{"compound": "PdCoGe", "space_group": "#189", "method": "PBEsol+DMFT", "remark": "not the ground state", "largest paramagnetic-state d-shell local moment at long times [μ_B]": 0.895, "highest instantaneous on-site magnetic moment of the d electrons [μ_B]": 1.584}
{"compound": "TiNbV", "space_group": "#129", "system": "neutral interstitial O atom (O(i)), supercell of 24 atoms", "method": "HSE06 hybrid DFT", "mean density of states in a window of roughly ±0.4 eV centred on EF [states/eV per atom]": 0.925}
{"compound": "PdZn5", "space_group": "#38", "system": "(110) slab, 7.0 Å thick", "method": "HSE06 hybrid DFT", "E_vac − EF [eV]": 4.5}
{"compound": "In4Al3P7", "space_group": "#160", "system": "O-on-P substitution (OP) (site 4 of 7), 1 out of 21", "method": "r2SCAN meta-GGA", "cell parameter a [Å]": 4.016, "cell length c [Å]": 69.16, "mean distance between the dopant and its 4 nearest neighbours [Å]": 2.262, "change in cell volume per atom [%]": -1.889}
{"compound": "Fe2Pt9Au", "space_group": "#123", "system": "Pd-on-Pt substitution (PdPt) (site 3 of 4), 1 out of 36", "method": "r2SCAN meta-GGA", "substitutional energy [eV]": 0.1}
{"compound": "L12 PdCu3", "space_group": "#221", "system": "vanadium-on-Pd substitution, 1 out of 8", "method": "r2SCAN meta-GGA", "substitutional energy [eV]": 1.1}
{"compound": "β-Y2Si2O7", "space_group": "C2/m", "system": "Ti substituting for Si, 1 in 6", "method": "HSE06 hybrid DFT", "cell parameter a [Å]": 6.864, "lattice parameter b [Å]": 9.045, "cell length c [Å]": 4.812, "mean distance between the dopant and its 4 nearest neighbours [Å]": 1.795, "change in cell volume per atom [%]": 2.111}
{"compound": "Ca4Co4SiGeN2", "space_group": "C2/m", "method": "MACE-MPA-0 (machine-learned potential)", "Voigt–Reuss–Hill shear modulus [GPa]": 31.84, "isotropic Young's modulus in the Voigt–Reuss–Hill (VRH) scheme [GPa]": 83.39, "maximum zone-centre vibrational frequency of the computational cell [cm^-1]": 709.6, "enthalpy of mixing ΔH_mix from the Immm end members Ca2Co2GeN and Ca2Co2SiN [meV atom⁻¹]": -2.463, "Poisson's ratio νH in the Hill approximation": 0.310, "longitudinal sound velocity vl (polycrystalline) [km s⁻¹]": 5.126}